Computed values

gaseous GeOF2⁺, doublet, cation of: difluorooxogermanium | ωB97X-D3(BJ) | harmonic vibrational wavenumber (mode 1 of 6, in increasing order) 184 cm^-1 | harmonic vibrational wavenumber (mode 2 of 6, in increasing order) 214 cm^-1 | harmonic vibrational wavenumber (mode 3 of 6, in increasing order) 218 cm^-1 | harmonic vibrational wavenumber (mode 4 of 6, in increasing order) 758 cm^-1 | harmonic vibrational wavenumber (mode 5 of 6, in increasing order) 870 cm^-1 | harmonic vibrational wavenumber (mode 6 of 6, in increasing order) 894 cm^-1
an isolated pair of neutral Mg and Ag atoms, lowest electronic state found, spin-unrestricted | scalar-relativistic r2SCAN | S² expectation value at an internuclear distance of 0.2 Å 0.76 | S² expectation value at an internuclear distance of 0.25 Å 0.76 | S² expectation value at an internuclear distance of 0.3 Å 0.76 | S² expectation value at an internuclear distance of 0.35 Å 0.77 | S² expectation value at an internuclear distance of 0.4 Å 3.76 | S² expectation value at an internuclear distance of 0.45 Å 3.76